Calculated properties

| formula | symmetry | system | theory | remark | result |
|---|---|---|---|---|---|
| AlOs | Pm-3m | tantalum diffusing by the vacancy mechanism, starting from Ta on Os's site and a vacancy of Os, whose lowest pair has Ta moved to Al's site | r2SCAN | not checked against measurements; an upper bound; activation energies built on it missed their lab check | migration energy for three-dimensional diffusion 3.60 eV; maximum saddle-point energy of the dopant-moving jumps, with the lowest dopant–vacancy pair as zero 2.47 eV |
| O2Ru | P42/mnm | phosphorus in an interstitial position (P(i)), most stable site, P next to 3 O, host Ru displaced off the lattice sites | r2SCAN | run without spin, though r2SCAN would give the crystal moments | d_min(P-O) 1.54 Å; off-centre distance of phosphorus from the closest ideal ruthenium site (vacated) 0.73 Å |
| AlN | - | magnesium-boron pair (MgAl–BAl), charge +1, spin 1, about Cs symmetry, nucleus: Al with 4 N at 1.87 to 1.91 Å, 6.03 Å from the atom with the most spin | HSE06 | - | ²⁷Al quadrupolar coupling constant 5.72 MHz; quadrupole asymmetry parameter 0.07; ∫(ρ↑ − ρ↓) dV over the atom's Voronoi cell 0.000 electrons; spin-up minus spin-down s occupation in the atom's PAW sphere -0.003 electrons; spin-up minus spin-down p occupation in the atom's PAW sphere -0.003 electrons; atomic d spin population ρd (PAW sphere) 0.005 electrons |
| HfB2 | P6/mmm | added W atom, having taken the site of one B, which it pushed off | r2SCAN | - | magnetic moment on the W atom 0 Bohr magnetons; Ω_rel 31.8 Å3; d_min(W-B) 1.98 Å; d_min(W-Hf) 2.50 Å |